Simulation summary

We ran HSE06 on r2SCAN+rVV10 geometries on non-polar orthorhombic (Pbcn) HfO2 with Al on 6.25% of the cation sites and compensating vacancies on 1.56% of the O sites, with the dopants filling adjacent cation planes in turn, normal to the polar phase's b axis (stress-free, Hf30Al2O63 cell) (remark: not checked against measurements) and found that its HOMO energy relative to the polar Pca2_1 phase, anion-aligned is -0.28 eV and its conduction-band-minimum shift from the polar Pca21 phase's value, anion-aligned is -0.18 eV.
When a Si dangling bond with mixed back-bonding (two O, one Si) near SiO2-covered Si(110) (1.4 Å into the amorphous SiO2 from interface 1, total charge 0, reaction: Si• + NH3 → Si-NH2 + H) is calculated with HISS + transition-state theory with a kT/h prefactor (remark: one path at one site in one model; the released atom ends up bonded, not free; an end point may not be fully relaxed; more than one step, with one saddle converged; not checked against measurements), the log₁₀ of the forward reaction rate (s⁻¹) including zero-point energy at 125 °C is 10.8 and the log₁₀ of the forward reaction rate (s⁻¹) including zero-point energy at 400 °C is 11.9.
When polar Pca2₁ HfO2 containing Lu on 12.5% of cation sites together with compensating O-site vacancies on 3.12% of O sites (stress-free, one quasi-random Hf28Lu4O62 cell, uniform polarization reversal through the tetragonal structure) is calculated with HSE06 on r2SCAN+rVV10 geometries (remark: not checked against measurements; the tetragonal structure is distorted), the barrier height for polarization switching is 40.7 meV per formula unit.
When an isolated Ir adatom on strained Cu(111) (in-plane ε_xx = ε_yy = −1.5%) is calculated with transition-state theory on RPBE with r2SCAN+rVV10's prefactor (remark: not checked against measurements), the k_hop per path along the easiest direction (T = 25 °C) is 6.2e+10 s⁻¹.
When an O atom (neighbours Ga at 1.86 Å (which has 4 O), Ga at 1.92 Å (5 O), Zn at 2.20 Å (5 O), In at 2.22 Å (6 O)) in amorphous InGaZnO4 (defect-free, quenched sample 3) is calculated with LAK ΔSCF on r2SCAN geometries (remark: not checked against measurements; a learned potential made the glass), the O 1s BE shift vs. mean O BE of the defect-free film is 0.38 eV.
When the product complex for the gas-phase protonolysis reaction TiCl4 + N2H4 → Ti(NH2NH)Cl3 + HCl (singlet) is calculated with ωB97X-D3(BJ), the Ti–Cl distance (bond broken in the reaction) is 4.30 Å, the Ti-Cl Mayer bond order (bond broken by the reaction) is 0.00, the H–N distance (bond broken in the reaction) is 2.02 Å, the H-N Mayer bond order (bond broken by the reaction) is 0.04, the Ti-N internuclear distance for the bond formed in going from reactants to products is 1.88 Å and the Mayer bond order (MBO) of the Ti–N bond created during the reaction is 1.45.
We ran ωB97M-V//r2SCAN+rVV10 on the reaction N-AlEt2* + NH3 → N-AlEt(NH2)* + C2H6 (co-reactant's ligand exchange; following N-H* + AlEt3 → N-AlEt2* + C2H6; the grafted Al is bonded to one N and two NH2 of the surface) on β-Si3N4(0001) with 6.0 surface NH2 and 6.0 surface NH species per square nanometre (1.50 nm² cell) (remark: r2SCAN+rVV10 missed its lab check on barriers; a higher saddle may lie on the way; a lower path may exist) and found that its activation energy from the adsorbed state is 1.74 eV, its E_TS − E(separated reactants) is 1.40 eV and its backward barrier from the adsorbed products is 2.61 eV.
We ran rev-vdW-DF2 on the elementary step CHCCHCHCC* + * → CCCHCHCC* + H* on Mo(111) (remark: this method missed its lab check) and found that its energy barrier for the surface reaction from the adsorbed initial state is 0.54 eV.
When Si(110), H-capped at every top Si atom, with Br in place of 4.8 H per nm² (1.25 nm² cell) is calculated with r2SCAN+rVV10, the number of cleaved back bonds in the supercell is 0.0.
When missing O atom with S added, near the boundary of amorphous Al2O3 on amorphous InGaZnO4 (5.1 Å into the amorphous Al2O3 from interface 1) is calculated with HISS (remark: one site in one model; includes a wider rearrangement of the stack; the same calculation in HSE06 missed its lab check), the (+4/+2) charge transition level above the a-InGaZnO4 VBM is 2.07 eV.
When the reaction Ni(dmap)2* → Ni(dmap)* + dmap* on Ni(111) (dmap: 1-dimethylamino-2-propoxide) is calculated with harmonic transition-state theory on RPBE//rev-vdW-DF2 (remark: DFT didn't follow the whole path), the log10 k_b (s⁻¹ per site, unit coverages) at 300 °C is 1.3 and the log10 of the reaction probability per incident gas molecule at 300 °C is -14.0.
We ran DFT (r2SCAN) on an O atom (bonded to 1 Ga and 3 Zn; 3.99 Å from the defect) at interstitial H (charge -1; as a hydroxyl; nearest metals Ga at 2.5 Å, Zn at 2.5 Å, Ga at 2.6 Å, In at 3.0 Å and Zn at 3.4 Å) in a-InGaZnO (In:Ga:Zn = 1:3:2) (remark: not checked against measurements; a learned potential made the glass; metals trap two of the electrons, and in HSE06 such forms are almost never as stable as charge +1; without the cell's charged background, about 0.2 eV higher per unit of positive charge; with the core hole its sign may differ) and found that its ΔE_B(O 1s, initial state) with respect to the pristine-film O average is 0.56 eV and its initial-state oxygen 1s core-electron binding energy minus that of the same atom without the defect is 0.01 eV.
When the reaction SiClI* → SiI* + Cl* on Si-terminated C49-TiSi2(021) (axes a < c < b) is calculated with harmonic transition-state theory on r2SCAN+rVV10//rev-vdW-DF2 (remark: the same calculation in rev-vdW-DF2 missed its lab check on barriers; the saddle has no imaginary mode on a rigid slab; the surface itself rearranges), the log10 of the rate constant of the forward reaction in s⁻¹ at 200 °C is 9.6, the log10 of the rate constant of the forward reaction in s⁻¹ at 300 °C is 10.1, the log10 of the rate constant of the forward reaction in s⁻¹ at 400 °C is 10.4 and the log10 k_b (s⁻¹ per site, unit coverages) at 300 °C is 3.6.
We ran ωB97M-V//ωB97X-D3(BJ) on the gas-phase dissociative ionization e⁻ + Zr(MeCp)2Me → Zr(MeCp)Me + MeCp⁺ + 2 e⁻ (remark: not checked against measurements; a ground state's spin is unsure) and found that its thermochemical onset at 0 K is 12.76 eV.
When the gas-phase ion-pair formation e⁻ + WCl2(OH) → WCl(OH)⁺ + Cl⁻ + e⁻ is calculated with PBE0-D3(BJ)//ωB97X-D3(BJ) (remark: not checked against measurements), the thermochemical onset at 0 K is 8.29 eV.
We ran PBE0-D3(BJ)/SMD//B3LYP-D4 with no outer waters and a literature proton hydration energy on the deprotonation of [GaCl3(H2O)] to [GaCl3(OH)]⁻ and H⁺ in aqueous solution (remark: the same calculation in ωB97M-V/SMD missed its lab check; the method's mean absolute error on like measurements is 4.1 log units) and found that its pKa value at 25 °C is -1.4.
When a free-standing (001) film of 6 cation layers cut from polar orthorhombic (Pca21) ZrO2 (polar axis c, at -1.5% biaxial strain, bare, faces named by its polarization as cut) is calculated with r2SCAN+rVV10 (remark: not checked against measurements), the xx component of the bulk stress tensor at equal strain (x along the 4.99 Å in-plane cell vector, positive for tension) is -7.12 GPa, the σ_yy of the identically strained bulk (in-plane y ⊥ 4.99 Å lattice vector, tensile > 0) is -7.45 GPa and the in-plane shear stress along the 4.99 Å cell axis (absolute value, bulk reference at the same strain) is 0.03 GPa.
We ran PBEsol on r2SCAN geometries on Al dissolved interstitially in a-Si:H with 10% H (Fermi level at mid-gap) (remark: not checked against measurements; a learned potential made the glass; the cell was lower at charge 0, which isn't counted; this method may prefer other sites) and found that its energetically favored charge state is 1 e.
When Ge diffusing interstitially in CuAu-type In0.5Ga0.5As (an ordered alloy, path: the lowest for long-range travel within one plane, charge +2) is calculated with DFT (r2SCAN) (remark: a rival form or path lies close; not checked against measurements), the diffusion barrier at -1.5% volume change under isotropic (hydrostatic) strain is 1.043 eV, the diffusion barrier at +1.5% volume change under isotropic (hydrostatic) strain is 1.007 eV, the E_m at +2% biaxial (001) in-plane strain is 0.910 eV, the diffusion barrier for the most favourable orientation under uniaxial loading along [100] of the tetragonal unit cell, strain -1% is 0.985 eV and the diffusion barrier for the most favourable orientation under uniaxial loading along [100] of the tetragonal unit cell, strain +1% is 0.935 eV.
We ran B3LYP-D4/C-PCM with no outer waters on [Ru(C9H6NO)(H2O)4]²⁺ in aqueous solution (octahedral, doublet, ligand bound by 1 phenolic O and 1 ring N; ligand, in any protonation state: 8-hydroxyquinolinate) and found that its bond length r(O-H) at the H bearing the most positive charge is 0.973 Å, its ZPE is 617.8 kJ mol⁻¹ and its ruthenium coordination number (CN) is 6.
We ran harmonic transition-state theory on optB88-vdW//rev-vdW-DF2 on the reaction CC(CF3)O* → CF3CO* + C* on Rh(111) (remark: the same calculation in rev-vdW-DF2 missed its lab check on barriers) and found that its log10 of the rate constant of the forward reaction in s⁻¹ at 200 °C is 5.7, its log10 of the rate constant of the forward reaction in s⁻¹ at 300 °C is 7.0, its log10 of the rate constant of the forward reaction in s⁻¹ at 400 °C is 7.9 and its log10 k_b (s⁻¹ per site, unit coverages) at 300 °C is 6.0.
We ran B2GP-PLYP-D3(BJ)//ωB97X-D3(BJ) on the removal of one iodine atom from an isolated SiI4 molecule to leave SiI3 (remark: not checked against measurements) and found that its BDE(0 K) is 2.79 eV.
We ran ωB97M-V//ωB97X-D3(BJ) on the oxidative addition reaction Co(CO)2(NO) + HCl → CoHCl(CO)2(NO) in the gas phase (remark: spin-contaminated) and found that its Eckart tunnelling correction κ for the highest-energy TS at 100 °C is 1.4, its Eckart tunnelling correction κ for the highest-energy TS at 200 °C is 1.3, its Eckart tunnelling correction κ for the highest-energy TS at 300 °C is 1.2 and its Eckart tunnelling correction κ for the highest-energy TS at 400 °C is 1.1.
We ran LAK ΔSCF on r2SCAN geometries on a Ga atom (neighbours O at 1.78, 1.84 and 1.85 Å; H at 1.67 Å; nearest metal Ga at 2.76 Å; 1.67 Å from the defect) at an O vacancy holding one H (charge +1; as H on metal; the missing O was bonded to 3 Ga; nearest metals Ga at 1.7 Å, Ga at 2.0 Å, Ga at 2.7 Å, Zn at 3.2 Å and Zn at 3.2 Å) in amorphous Ga-Zn oxide (Ga:Zn = 1:1) (remark: not checked against measurements; a learned potential made the glass; without the cell's charged background, about 0.2 eV higher per unit of positive charge) and found that its Ga 2p BE shift vs. mean Ga BE of the defect-free film is 0.48 eV.